Computed values

With r2SCAN meta-GGA, we obtain for LaY5P6 (C2/m) a L* of 65, a CIELAB a* of 2, a color parameter b* of 0.00 and a CIELAB chroma C* of 2.
With r2SCAN meta-GGA, we obtain for Ca2HfPt4Ga3 (P-4m2) a L* of 78, a CIELAB a* of 2, a color parameter b* of 5 and a CIELAB chroma C* of 6.
With r2SCAN meta-GGA, we obtain for La4Ni2Pd5 (P2/m) a L* of 74, a CIELAB a* of 1, a color parameter b* of 0.00 and a CIELAB chroma C* of 1.
With r2SCAN+rVV10, we obtain for Sc4Te4Se (C2/m) a L* of 64, a CIELAB a* of -4, a color parameter b* of 4 and a CIELAB chroma C* of 5.
With r2SCAN meta-GGA, we obtain for YSi (Pnma) a L* of 71, a CIELAB a* of 0.00, a color parameter b* of -3 and a CIELAB chroma C* of 3.
Calculations on Mg2RhPd (P4/mmm) with r2SCAN meta-GGA yield a L* of 82, a CIELAB a* of -1, a color parameter b* of 6 and a CIELAB chroma C* of 7.
With r2SCAN meta-GGA, we obtain for MgV2Rh3 (P4/mmm) a L* of 81, a CIELAB a* of 2, a color parameter b* of 0.00 and a CIELAB chroma C* of 2.
Calculations on YCoGa6 (P4/mmm) with r2SCAN meta-GGA yield a L* of 81, a CIELAB a* of 0.00, a color parameter b* of 2 and a CIELAB chroma C* of 2.
With r2SCAN+rVV10, we obtain for BaTaSe3 (P63/mmc) a L* of 64, a CIELAB a* of 0.00, a color parameter b* of 6 and a CIELAB chroma C* of 6.
With r2SCAN meta-GGA, we obtain for YAg4Zn (C2/m) a L* of 82, a CIELAB a* of 0.00, a color parameter b* of 5 and a CIELAB chroma C* of 5.
Calculations on RhCu5Zn2 (Pbam) with r2SCAN meta-GGA yield a L* of 84, a CIELAB a* of -2, a color parameter b* of 2 and a CIELAB chroma C* of 3.
With r2SCAN meta-GGA, we obtain for ScHfPt4In2 (P-6m2) a L* of 68, a CIELAB a* of 4, a color parameter b* of -6 and a CIELAB chroma C* of 8.